{"compound": "La2AsTe", "space_group": "P4/mmm", "method": "MS0", "density of states within about 0.2 eV of the Fermi level [states/eV per atom]": 0.378, "mean Fermi velocity [10⁵ m/s]": 6.962}
{"compound": "tetragonal BaAgGa3", "space_group": "I4mm", "system": "(001)-plane biaxial strain: +1.6%", "method": "optB88-vdW", "calculated band gap [eV]": 0.00}
{"compound": "triclinic Na3LiH4S4", "space_group": "P1", "system": "at the lattice parameters of Na3LiH4Se4", "method": "DFT-PBEsol", "static dielectric constant": 5.7}
{"compound": "tetragonal NbAu2Ag", "space_group": "P4/mmm", "method": "WC", "volume [Å³ per atom]": 17.2}